DFT results

According to r2SCAN meta-GGA, Sr₃SnSe₄ (Cmc2₁) has an electronic contribution to the dielectric constant from r2SCAN of 7.19.
According to r2SCAN meta-GGA, Ba₄HfTi₃O₁₂ (R3m) has an electronic contribution to the dielectric constant from r2SCAN of 4.95.